DFT results

DFT (PBE) run on CaCrF4 in I4/mcm finished: heat of formation = -3.08 eV atom⁻¹